rev-vdW-DF2//r²SCAN+rVV10 run on dehydrated a-SiO₂ (1.4 free OH nm⁻², strained and exposed Si), reaction SiH3Me → SiH2Me* + H* (opening one of the surface's Si-O bonds; SiH3Me = methylsilane), 1.45 nm² of surface per supercell (remark: not checked against measurements; one patch of a glass that a learned potential made; the slab has a lower form) finished: energy of the adsorbed products relative to the separated reactants = -1.62 eV
rev-vdW-DF2 run on the reaction N(CH3)2* → CH3NCH2* + H* on Al/Ir-terminated IrAl(110) (remark: not checked against measurements) finished: reaction energy at infinite separation of the adsorbed species = -0.54 eV
optB88-vdW//rev-vdW-DF2 run on surface reaction NH_ads → H_ads + N_ads on the mixed Hf–N termination of HfN(100) (remark: not checked against measurements; the program warned about an electronic state) finished: reaction energy at infinite separation of the adsorbed species = 0.86 eV
rev-vdW-DF2 run on cleavage of AlH(CH₃)* into AlH* and CH₃* on γ-TiAl(110) terminated by Al (remark: this method puts whole depositions too far uphill) finished: reaction energy at infinite separation of the adsorbed species = 0.40 eV
r²SCAN+rVV10//rev-vdW-DF2 run on *CHCCHCHCC → *CCCHCHCC + *H over Mo(111) (remark: not checked against measurements) finished: reaction energy at infinite separation of the adsorbed species = -0.27 eV
HSE06-D3(BJ)//r²SCAN+rVV10 run on H/Si(001)-(2×1) with one Sb atom at the nearest like surface site not directly bonded to the active site, reaction H* + H* → H2(g) (recombinative desorption) at the two atoms of one dimer (Si-H and Si-H), Sb without H, 2.36 nm² supercell (remark: not checked against measurements) finished: reaction energy to the separated products = 2.20 eV, E_rxn, adsorbed final state, no desorption = 2.11 eV, ΔE_des of the gaseous product = 0.09 eV
ωB97M-V//r²SCAN+rVV10 run on amorphous Al₂O₃ film surface with an areal OH density of 7.2/nm², reaction [C5H7O2]* + Hf(NMe2)4 → NMe2* + [C5H7O2]Hf(NMe2)3* (Hf(NMe2)4 = tetrakis(dimethylamido)hafnium) at a full inhibitor layer of acetylacetone (enol) (bound by Hacac + OH* → C5H7O2* + H2O; 3.6 per nm²), 1.11 nm² of surface per supercell (remark: not checked against measurements; one patch of a glass that a learned potential made; the slab has a lower form) finished: energy of the adsorbed products relative to the separated reactants = 0.04 eV
RPBE//rev-vdW-DF2 run on on Ru(10-11), the step Ru(cyclo-C(CHCH₃)CHCHCHCHCH)(CH₂CHCHCH₂)(a) → Ru(CH₂CHCHCH₂)(a) + cyclo-C(CHCH₃)CHCHCHCHCH(a) (remark: this method puts whole depositions too far uphill; a bond is so stretched that an adsorbate may be little more than its pieces) finished: reaction energy at infinite separation of the adsorbed species = -0.47 eV
r²SCAN+rVV10//rev-vdW-DF2 run on amidinate ligand loss Al(Me-amd)I2* → AlI₂* + Me-amd* on mixed Al/Ni-terminated NiAl(110), Me-amd: N,N'-dimethylacetamidinate (remark: this method puts whole depositions too far uphill) finished: reaction energy at infinite separation of the adsorbed species = 0.33 eV
ωB97M-V//r²SCAN+rVV10 run on Si(100)-(2×1) surface with every surface dimer terminated by one H per atom, etch step F2(g) → F (on a further Si and a further Si) + F (on a further Si), with the surface's Si-Si parted (the first reaction of F2 near the Si-Ge back bond of (*Ge)2(*SiH)SiH; Ge in place of two of the site's Si neighbours), periodic surface cell, 1.18 nm² in area (remark: not checked against measurements) finished: energy change from the separated reactants to the product = -5.75 eV
HSE06-D3(BJ)//r²SCAN+rVV10 run on amorphous TiO₂ film surface with an areal OH density of 4.1/nm², reaction C4H12NOSi* + H* → C4H13NOSi at a full inhibitor layer of bis(dimethylamino)dimethylsilane (bound by SiMe2(NMe2)2 + H* → SiC4H12N* + C2H7N; 2.0 per nm²), 1.46 nm² of surface per supercell (remark: r2SCAN+rVV10 missed its lab check on layers' densities and losses; one patch of a glass that a learned potential made) finished: reaction energy excluding product desorption = 0.06 eV, reaction energy to the separated products = 1.62 eV, gaseous product desorption energy = 1.56 eV
rev-vdW-DF2 run on *WOCl₃ → *WOCl₂ + *Cl over W(110) (remark: this method puts whole depositions too far uphill) finished: reaction energy at infinite separation of the adsorbed species = -0.37 eV